Calculated properties

When one impact of a neutral 35 eV Ar atom on Si3N4 (amorphous, rearranged, with NH2 and NH) (incident along the normal, aimed at a point 0.1 Å from the middle of the widest gap between the top atoms, on a line that passes 1.87 Å from H 2.1 Å below the top and 0.54 Å from N 3.1 Å below the top, slab at 0 K, depths below the host's highest atom, negative above it) is calculated with r2SCAN molecular dynamics (remark: the total energy wasn't well conserved; one trajectory, not a mean; a learned potential made the glass), the E_kin,proj(t = 1 fs) is 35.04 eV, the E_kin,proj(t = 6 fs) is 35.00 eV, the E_kin,proj(t = 11 fs) is 34.32 eV, the E_kin,proj(t = 16.1 fs) is 30.11 eV, the E_kin,proj(t = 22 fs) is 17.44 eV and the E_kin,proj(t = 31.1 fs) is 7.41 eV.
We ran r2SCAN+rVV10 on an O DB (two Al backbonds) + H near the a-Al2O3/ML-MoS2 interface (2.1 Å deep in a-Al2O3, measured from interface 2) (remark: one site in one model; a lower structure may be missing; not checked against measurements) and found that its passivation reaction energy (negative if exothermic) exchanging atoms with H2 molecules (Fermi level at mid-gap of monolayer MoS2) is -2.11 eV.
We ran optB88-vdW//r2SCAN+rVV10 on the reaction Hf(NMe2)4 → C8H23HfN4* + H* (by C-H scission; Hf(NMe2)4 = tetrakis(dimethylamido)hafnium) at a full inhibitor layer of trichloro(propyl)silane (bound by Si(nPr)Cl3 → SiC3H7* + 3 Cl*; 1.3 per nm²), less one molecule per cell, on bare W(110) (1.48 nm² cell) (remark: not checked against measurements; the inhibitors move aside, over an unknown barrier) and found that its saddle-point energy relative to the isolated reactants is -2.94 eV, its barrier height measured from the adsorbed state is 0.42 eV, its TS energy on the inhibited surface relative to that on the uninhibited surface, each at its best site is -0.01 eV and its ΔE_rxn (separated reactants → adsorbed products) is -3.72 eV.
We ran PBEsol on r2SCAN geometries on Ta on Ru's site at the top of the slip by 1/3[1-100] on (0001) in Ru (space group P63/mmc) (remark: not checked against measurements) and found that its segregation energy at the site closest to the fault plane (negative = bound) is -0.367 eV.
When an O atom (bonded to H and C, and to Ge of the surface) of intact adsorbed MeOH on clean Ge(100)-p(2×2) surface with asymmetric dimers (adsorbate coverage of 0.78 per nm²) is calculated with r2SCAN ΔSCF on r2SCAN+rVV10 geometries (remark: less sure, as electrons probably drifted into a level that the hole pulls down), the O 1s BE (vs. E_vac of the adsorbate-free surface, one-point calibration to experiment) is 538.96 eV.
When a Si dangling bond (backed by two Si and one Ge, a centre of the Pb family) near the interface of SiO2/Si0.75Ge0.25(001) strained to Si (0.9 Å into the Si0.75Ge0.25 from interface 1, total charge 0, reaction: Si-H + H2O → Si-OH + H2) is calculated with r2SCAN + transition-state theory with a kT/h prefactor (remark: one path at one site in one model; an end point may not be fully relaxed; the reactants have a lower arrangement; not checked against measurements), the log10 kf (kf in s⁻¹, ZPE-corrected) at 125 °C is -2.6 and the log10 kf (kf in s⁻¹, ZPE-corrected) at 400 °C is 4.0.
We ran HSE06 on r2SCAN geometries on a Ga atom (bonded to 4 O; 2.63 Å from the defect) at interstitial H (charge +1; as a hydroxyl; nearest metals Zn at 2.4 Å, Zn at 2.5 Å, Ga at 2.6 Å, In at 2.8 Å and Zn at 2.8 Å) in a-InGaZnO4 obtained at a quenching rate of 270 K ps⁻¹ (remark: such values missed their lab check; a learned potential made the glass; includes a lasting rearrangement of the glass) and found that its C_Q (e²qQ/h) of ⁷¹Ga is -13.6 MHz.
When antipolar o-ZrO2 (Pbca) with 3.12% Ca cation substitution compensated by 1.56% vacancies on the O sublattice (epitaxial constraint: polar phase (111), biaxial strain 0%, orientation of lowest energy for this phase, 1 SQS, Zr31CaO63) is calculated with HSE06 on r2SCAN+rVV10 geometries (remark: not checked against measurements), the total energy relative to the ferroelectric orthorhombic (Pca2_1) film is -5.1 meV per formula unit.
When the reaction O-H* + CoCp2 → O-Co(C5H5)* + CpH (first ligand exchange) on hydroxyl-terminated α-Al2O3(0001), 15.3 bridging OH per nm² (1.37 nm² supercell) is calculated with HSE06-D3(BJ)//r2SCAN+rVV10 (remark: r2SCAN+rVV10 missed its lab check on barriers; a higher saddle may lie on the way; a lower path may exist; a spin crossing wasn't calculated; its electronic state is in doubt; the path was followed in a higher electronic state), the ΔE‡ (from the adsorbed state) is 2.31 eV, the energy of the transition state above the separated reactants is 1.47 eV and the barrier for the back reaction of the adsorbed products is 0.44 eV.
When substitutional B on the S site in freestanding 2H-WS2 monolayer is calculated with rev-vdW-DF2 (remark: such values missed their lab check), the ε(0/1+) − Ev is -0.21 eV, the Ec − ε(0/1+) is 2.07 eV, the charge-state transition energy E(+1/0) on the absolute vacuum scale is -6.14 eV, the ε(1-/0) − Ev is 0.68 eV, the Ec − ε(1-/0) is 1.18 eV and the charge-state transition energy E(0/-1) on the absolute vacuum scale is -5.25 eV.
We ran r2SCAN+rVV10 on a vacuum-separated HfO2 (001) slab containing 2 cation planes and constructed from the tetragonal structure (space group P42/nmc) (H2O adsorbed on both surfaces at 2 per 25 Å² each, indexed to lattice parameters 3.6, 3.6 and 5.2 Å) (remark: not checked against measurements; the film left that phase as it relaxed, and what it became depends on the search) and found that its cation layer 1 effective coordination number (layers numbered from the surface, mean of top and bottom) is 7.4.
When tetragonal (P42/nmc) HfO2 with Ba on 3.12% of the cation sites and compensating vacancies on 1.56% of the O sites (clamped to the polar phase's (111) plane at -2% biaxial strain, in its own lowest orientation, one quasi-random Hf31BaO63 cell) is calculated with r2SCAN+rVV10 (remark: the tetragonal cell is distorted, and is tetragonal only on average), the average effective coordination number of Ba is 8.1, the mean interatomic distance from Ba to its bonded neighbors is 2.600 Å, the average effective coordination number of Hf is 6.7, the mean interatomic distance from Hf to its bonded neighbors is 2.126 Å, the average effective coordination number of O is 3.4 and the mean interatomic distance from O to its bonded neighbors is 2.130 Å.
When one H2 molecule in organosilicate glass (SiCOH) with CH3/Si = 1/3 (Si30C10O55H30 model) (lowest-energy site in one cell, centered 2.97 Å from the nearest atom of the pristine glass, shortest contact H–O 2.78 Å) is calculated with rev-vdW-DF2 on r2SCAN+rVV10 geometries (remark: not checked against measurements; the glass is a bond-switching model), the E_sol (vs. free gas, < 0 if bound) is -0.12 eV.
When the gas-phase reaction MoCp2H2 + NH3 → MoCp2H(NH2) + H2 is calculated with PBE0-D3(BJ), the absolute value of the TS imaginary frequency is 717 cm-1, the breaking N-H bond length in the transition state is 1.584 Å, the breaking Mo-H bond length in the transition state is 1.825 Å, the transition-state H-H bond length (bond being formed) is 0.903 Å and the forming Mo-N bond length in the transition state is 2.078 Å.
When the wet-etch step in which aqueous Cl⁻ breaks the Ta-O bond of the Ta2O5 cluster model TaO(OH)2-OTaO(OH)2 (with 3 extra explicit water molecules and 1 M etchant, route where the new group first attaches to the metal) is calculated with r2SCAN-D4/SMD//B3LYP-D4 (remark: this method missed its lab check; includes the metal's uptake of water; the metal may hold too few waters; forms with a further bridge, which can be much lower, were left out), the Gibbs free energy of the reactant complex relative to the separated reactants at 25 °C is -78.0 kJ/mol, the relative Gibbs energy of TS1 (Ta-Cl formation, 25 °C, separated reactants taken as zero) is -45.1 kJ/mol, the ΔG of the intermediate vs. separated reactants (bond intact, new ligand other than H2O on the metal, 25 °C) is -62.3 kJ/mol, the ΔG of TS2 vs. separated reactants (Ta–O cleavage, 25 °C) is -19.0 kJ/mol and the ΔG(separated reactants → product complex) at 25 °C is -31.7 kJ/mol.
When the reaction Hf-O + H2O → Hf-OH + H-O of one molecule with one Hf-O bond in HfAl2O5 in non-crystalline form (one Hf–O bond (2.07 Å, chosen for a low saddle-point energy), Hf under attack 7-fold coordinated by O, leaving O shared by 2 Al and 1 Hf at 103° and 104° to the bond) is calculated with PBE0-D3(BJ) on r2SCAN+rVV10 geometries (remark: barely checked against measurements; a learned potential made the glass; other bonds change too; probably about 0.2 eV too low, to judge by coupled cluster on molecules; the search is unsure in glasses with a metal; the attacked bond doesn't fully break; includes a lasting rearrangement of the glass), the transition state energy ETS (referenced to the free gas and pristine glass) is -0.05 eV.
We ran HSE06 on r2SCAN+rVV10 geometries on rock salt-type Al0.67Sc0.33N:Ga (33.3% of cations) (no applied stress, one SQS realization with cell contents Sc16Al16Ga16N48) (remark: this method missed its lab check) and found that its calculated electronic band gap (counting any defect levels) is 2.8 eV.
When the gas-phase oxidative addition CoCp(CO) + CH3OH → CoH(CH3O)Cp(CO) is calculated with ωB97M-V//ωB97X-D3(BJ) (remark: this method missed its lab check on activation energies), the enthalpy of the singlet transition state relative to the separated reactants at 298 K is 100.9 kJ/mol.
We ran r2SCAN ΔSCF on HSE06 geometries on a Si atom (bonded to 4 O at 1.57 to 1.76 Å; 2.6 Å from the defect's centre; 5.4 Å into the amorphous SiO2 from the interface at the C face (000-1) of 4H-SiC) at an O vacancy (charge +2; 3.8 Å into the amorphous SiO2 from the interface at the C face (000-1) of 4H-SiC) in a stack of 4H-SiC slab with SiO2-covered polar surfaces (remark: atoms' shifts narrowly missed their lab check; one small model of the interface; atoms move off their sites; the frozen core made Si's shifts 12% too large in test molecules) and found that its Si 2p CLS vs. the same atom with the defect absent is 1.91 eV.
We ran r2SCAN+rVV10 on the reaction Si2H6(g) → Si2H5* + H* (dissociative adsorption; Si2H5 goes to the Ge atom and H to the Si atom) at neighbouring atoms of two dimers in one row (bare Si and bare Ge) on clean Si(001)-2×1 (2.36 nm² cell) (remark: this method missed its lab check on barriers; a state with two lone dangling bonds may have a lower, spin-polarized form) and found that its ΔE‡ (from the adsorbed state) is 0.45 eV, its energy of the transition state above the separated reactants is -0.16 eV, its ΔE‡_rev is 1.93 eV and its overall energy barrier (largest rise from any state to a later one) is 0.45 eV.
When the gas-phase reaction SiCl3(dmp) → SiCl3 + dmp (dmp: 3-dimethylaminopropyl) is calculated with PBE0-D3(BJ) (remark: not checked against measurements), the reaction enthalpy for bond cleavage at 298 K is 369.4 kJ/mol and the ΔS of reaction at T = 298 K and p = 1 bar is 214 J/(mol K).
We ran r2SCAN+rVV10 on the reaction [C7H17NO2Si]H* + MoCl5 → [C7H17NO2Si]MoCl4* + HCl at a full inhibitor layer of (3-aminopropyl)triethoxysilane (bound by APTES + H* → SiC7H18NO2* + C2H6O; 1.4 per nm²) on amorphous SiO2 film surface with an areal OH density of 4.1/nm² (surface cell area 1.45 nm²) (remark: not checked against measurements; one patch of a glass that a learned potential made; the separated products may be too high; the slab has a lower form) and found that its reaction energy between isolated reactants and isolated products is -0.29 eV.
When R3m InGaZnO4 with 25% of the Zn atoms replaced by Ta (3.1×10²¹ cm⁻³) (crystalline, Ga and Zn in distinct layers, ordered neutral dopants, lattice constants fixed at pristine r2SCAN values, dopant site symmetry m, SOC neglected) is calculated with HSE06 on r2SCAN geometries (remark: not checked against measurements; another form is close in energy, and other methods may prefer it), the electron Fermi energy (EF − Ec) from the unperturbed host band structure at the same carrier concentration is 2.748 eV and the Fermi-level density of states N(EF) for the same number of electrons in rigid host bands is 5.3e+21 per eV per cm³.
We ran r2SCAN+rVV10 on rock salt-type Al0.67Sc0.33N:Ga (50% of cations) (no applied stress, one SQS realization with cell contents Ga24Sc16Al8N48) (remark: this method missed its lab check) and found that its energy above the wurtzite phase is 300.2 meV per formula unit.
We ran DFT-r2SCAN on P-doped Si3Ge (P-4m2) with 4.17% of the Si sites substituted (1.5×10²¹ cm⁻³) (ordered alloy, periodic array of neutral dopants, site beside 4 Si, at the undoped r2SCAN lattice, site symmetry -42m, no spin-orbit coupling) (remark: the same calculation in HSE06 missed its lab check; another form is close in energy, and other methods may prefer it) and found that its calculated electron-induced band gap change in the pristine host (jellium model, equal carrier density) is -0.006 eV.
When polar orthorhombic ZrO2 (space group 29) with cation-site Y at 6.25% and compensating O vacancies on 1.56% of the O sublattice ((001) film, -2% biaxial strain, one Zr30Y2O63 SQS) is calculated with DFT-r2SCAN (remark: not checked against measurements), the a-axis lattice constant is 5.190 Å, the b-axis lattice constant is 4.986 Å and the c-axis length is 5.194 Å.
We ran transition-state theory on r2SCAN+rVV10 on the reaction HfCpCl3 → C5H4Cl3Hf* + H* (by C-H scission; HfCpCl3 = trichloro(cyclopentadienyl)hafnium) on clean (110) facet of Mo (1.12 nm² periodic slab, gas held at 10 Pa) (remark: this method missed its lab check on sticking probabilities; a lower path may exist; other bonds change too; with estimated vibrations) and found that its lg(k_rev/s⁻¹), T = 250 °C is 5.2 and its log10 of the reaction probability per impingement at T = 250 °C is 0.0.
We ran ωB97M-V/SMD//B3LYP-D4 on the aqueous cleavage of the Ge-N bond of Ge(OH)3-NHGe(OH)3 (a cluster model of the oxidised surface of a nitride of Ge) by acid hydrolysis with H3O⁺ (3 further explicit waters, etchant at 1 mol/L, associative path) (remark: this method missed its lab check; a lower path may exist) and found that its gas-phase electronic energy component of the Gibbs free energy of activation at 25 °C is -63.4 kJ/mol, its implicit solvation contribution to the free energy barrier at 25 °C is 20.5 kJ/mol, its vibrational zero-point term in the activation Gibbs energy at T = 25 °C is 16.7 kJ/mol, its thermal enthalpy contribution to ΔG‡ at 25 °C is -8.9 kJ/mol and its −TΔS contribution to ΔG‡ at 25 °C is 74.0 kJ/mol.
We ran transition-state theory on CCSD(T)//PBE0-D3(BJ) on the gas-phase reaction Mg(OiPr)2 + NH3 → Mg(NH2)(OiPr) + iPrOH (remark: not checked against measurements; the saddle lies below the separated products; the reactants first form a complex; the barrier from the reactants' complex may be much higher) and found that its lg(k′/s⁻¹) at 200 °C and 100 Pa coreactant partial pressure, pseudo-first-order is 2.0, its lg(k′/s⁻¹) at 300 °C and 100 Pa coreactant partial pressure, pseudo-first-order is 3.3 and its lg(k′/s⁻¹) at 400 °C and 100 Pa coreactant partial pressure, pseudo-first-order is 4.1.
When SiHCl3 on NH-covered TiN(111) (θ = 1 ML NH, next-layer N sites) (non-dissociative adsorption, θ = 1.08 nm⁻²) is calculated with r2SCAN+rVV10 (remark: an idealized termination), the nearest nonbonded approach of adsorbate Cl to surface H is 2.81 Å, the largest Δd(Si-Cl) on adsorption is 0.001 Å and the largest Δd(Si-H) on adsorption is 0.001 Å.
When Pt(MeCp)Me3 adsorbed on a free monolayer of MoS2 (non-dissociative adsorption, θ = 0.72 nm⁻²) is calculated with rev-vdW-DF2//r2SCAN+rVV10 (remark: not checked against measurements), the adsorption energy E_ads (negative = exothermic) is -0.54 eV.
We ran DFT-HSE06 on C on O's site near the interface of amorphous Al2O3 on amorphous InGaZnO4 (1.2 Å into the amorphous InGaZnO4 from interface 1) (remark: one site in one model; one charge is only metastable; includes a wider rearrangement of the stack; its depth differs with its charge; this method missed its lab check) and found that its (0/-1) charge transition level above the VBM of amorphous InGaZnO4 is 4.31 eV and its (0/-2) charge transition level above the VBM of amorphous InGaZnO4 is 4.02 eV.